optB88-vdW//rev-vdW-DF2 run on reaction Ru(tmm)(CO)3* → Ru(CO)3* + tmm* on Al/Ru-terminated RuAl(110), tmm: trimethylenemethane (remark: this method puts whole depositions too far uphill; a pose with a barely broken bond is lower) finished: ΔE_rxn (species adsorbed separately) = -0.96 eV
r2SCAN+rVV10//rev-vdW-DF2 run on dissociation step *CHCHCCHCHC → *CHCHCCHCH + *C on the (100) facet of Rh (remark: not checked against measurements) finished: ΔE_rxn (species adsorbed separately) = -0.82 eV
ωB97M-V//r2SCAN+rVV10 run on AlSb (110) surface, otherwise clean, reaction C2H5* + H* → C2H6(g) (recombinative desorption) at two top atoms that face each other across a trough (Al-C2H5 and Sb-H), 1.61 nm² cell (remark: not checked against measurements) finished: reaction energy with products at infinite separation = -0.46 eV, ΔE_rxn (adsorbed products, before desorption) = -0.80 eV, energy required to desorb the gaseous product = 0.34 eV
rev-vdW-DF2 run on the reaction Al(hfac)* → Al* + hfac* on Al/Cu-terminated θ-CuAl2(101), hfac: hexafluoroacetylacetonate (remark: this method puts whole depositions too far uphill; the surface itself rearranges) finished: ΔE_rxn (species adsorbed separately) = 0.46 eV
rev-vdW-DF2//r2SCAN+rVV10 run on hydroxylated hexagonal La2O3(0001) at a coverage of 10.0 OH per nm², reaction OH* + phenol → OPh* + H2O (surface group's replacement), 1.20 nm² cell (remark: not checked against measurements; the product isn't quite the equation's) finished: energy of the separated products relative to the separated reactants = -0.54 eV, energy of the adsorbed products relative to the separated reactants, before desorption = -1.15 eV, energy required to desorb the gaseous product = 0.61 eV
rev-vdW-DF2 run on dissociation step *CCF → *CF + *C on the (100) facet of Ir (remark: not checked against measurements) finished: ΔE_rxn (species adsorbed separately) = -0.80 eV
HSE06-D3(BJ)//r2SCAN+rVV10 run on hydroxylated HfO2(001) of the monoclinic phase, with 7.6 bridging OH groups per nm², reaction O-H* + O-InMe2* → (O)2InMe* + CH4 (later ligand exchange; following O-H* + InMe3 → O-InMe2* + CH4; the grafted In is bonded to two O of the surface), 1.06 nm² cell (remark: not checked against measurements) finished: reaction energy ΔE with the products at infinite separation = 0.01 eV, reaction energy to the adsorbed products, before desorption = -0.25 eV, ΔE_des (gaseous product) = 0.26 eV
optB88-vdW//rev-vdW-DF2 run on reaction TaH(NH2)Cp2* → TaHCp2* + NH2* on N-terminated ε-TaN(10-11) (remark: this method puts whole depositions too far uphill; an adsorbate's ring lies on the surface, and has nearly left its metal) finished: ΔE_rxn (species adsorbed separately) = -1.27 eV